DFT results

Formula; System; Functional; Remark; O-Si distance in the transition state (breaking bond) [Å]; Magnitude of the transition state's imaginary frequency (rigid slab) [cm-1]; Net Bader charge on the adsorbate in the transition state [e]; Zero-point correction to the forward barrier [eV]
reaction SiOC(CH3)(CHC(CH3)(O))* → acac* + Si* on Ni/Si-terminated NiSi(010) (axes b < a < c); acac: acetylacetonate; rev-vdW-DF2; -; 2.52; 70; -1.36; -0.04
OSiO(a) → SiO(a) + O(a) on the Si-terminated (111) face of NiSi₂; -; rev-vdW-DF2; -; 2.89; 188; -1.91; -0.06
the reaction SiHOCH(CH2N(CH3)2)(CH3)* → dmap* + SiH* on Ni-terminated δ-Ni2Si(100) (axes b < a < c); dmap: 1-dimethylamino-2-propoxide; rev-vdW-DF2; -; 2.46; 60; -0.27; -0.02
SiIOCH₃* → CH₃O* + SiI* on Si-terminated TaSi₂(101̄2); -; rev-vdW-DF2; -; 2.21; 99; -0.87; -0.02
bond scission of adsorbed OSiO that gives SiO* and O* on rhodium (211); -; rev-vdW-DF2; -; 2.29; 318; -0.31; -0.05
SiClOH* → OH* + SiCl* on Si-terminated tetragonal MoSi₂(112); -; rev-vdW-DF2; the surface itself rearranges; 2.47; 48; -0.85; -0.02
the reaction SiHOC(CH3)(CHC(CH3)(O))* → acac* + SiH* on Si-terminated MnP-type RhSi(011) (axes b < a < c); acac: acetylacetonate; rev-vdW-DF2; -; 2.46; 70; -0.39; -0.09
SiH₃OH* ⟶ SiH₃* + OH* dissociation on the mixed Ru/Si-terminated (110) facet of RuSi (CsCl type); -; rev-vdW-DF2; it probably has a faster way to split; 2.56; 139; -0.42; -0.05
the reaction SiH3OC(CF3)(CHC(CF3)(O))* → hfac* + SiH3* on Cu(111); hfac: hexafluoroacetylacetonate; rev-vdW-DF2; it probably has a faster way to split; 2.33; 181; -0.58; -0.03
SiH₂OH* → SiH₂* + OH* on Si-terminated tetragonal WSi₂(112); -; rev-vdW-DF2; -; 2.31; 108; -0.61; -0.03
the reaction SiHOCH(CH3)2* → CH3CH(CH3)O* + SiH* on Si-terminated C54-TiSi2(111); -; rev-vdW-DF2; -; 2.07; 72; -0.67; -0.03
SiHOH* fragmentation step giving OH* + SiH* on an Ru(101̄1) slab; -; rev-vdW-DF2; -; 1.93; 75; 0.06; 0.01